When cubic Cd2Re2O7 in Fd-3m, #227 is calculated with B3LYP, the spin moment per Re atom is 0.78 Bohr magnetons.